Computed values

harmonic transition-state theory on optB88-vdW//rev-vdW-DF2 predicts that the reaction Ir(cod)(Cp)* → Ir(Cp)* + cod* on Ir(211) precovered with 5.5 H per nm² (1.82 nm² cell, cod: 1,5-cyclooctadiene) (remark: the same calculation in rev-vdW-DF2 missed its lab check on clean surfaces' barriers; the barrier may be far too high, as the path may not begin at the reactant's lowest pose; DFT didn't follow the whole path; may be too fast, as any rise to the separated fragments isn't counted) has a log₁₀ of the reaction probability per gas-surface collision at 300 °C, without blocking by the layer of 0.0. harmonic transition-state theory on optB88-vdW//rev-vdW-DF2 gives the elementary step MoI4* → MoI3* + I* on C2H5-covered Mo(110) with 3.6 preadsorbed C2H5 per nm² (surface cell area 1.12 nm²) (remark: the same calculation in rev-vdW-DF2 missed its lab check on clean surfaces' barriers; the barrier may be too high, as the path starts above the reactants' lowest state; the saddle has no imaginary mode on a rigid slab; the layer rearranges into a higher form than its reference, and a lower one may exist; may be too fast, as any rise to the separated fragments isn't counted) a log₁₀ of the reaction probability per gas-surface collision at 300 °C, without blocking by the layer of 0.0. harmonic transition-state theory on optB88-vdW//rev-vdW-DF2 gives the reaction Ru(CH2CHCHCH2)(PhEt)* → Ru(PhEt)* + CH2CHCHCH2* on Ru(0001) precovered with 7.5 NH per nm² (1.59 nm² cell, PhEt: ethylbenzene) (remark: the same calculation in rev-vdW-DF2 missed its lab check on clean surfaces' barriers; the layer has a lower arrangement that the search missed; the barrier may be far too high, as the path may not begin at the reactant's lowest pose; a lower path may have been missed; only an estimate, as no saddle converged; may be too fast, as any rise to the separated fragments isn't counted) a log₁₀ of the reaction probability per gas-surface collision at 300 °C, without blocking by the layer of -4.1. harmonic transition-state theory on rev-vdW-DF2 gives the reaction Rh(EtCp)(chd)* → Rh(cyclo[CH2CHCHCHCHCH])(EtCp)* + H* on Rh(111) precovered with 1.3 (EtCp) per nm² (1.57 nm² cell, chd: 1,3-cyclohexadiene) (remark: this method missed its lab check on clean surfaces' barriers; any barrier to entering the layer is left out; may be too fast, as any rise to the separated fragments isn't counted) a log₁₀ of the reaction probability per gas-surface collision at 300 °C, without blocking by the layer of -0.3.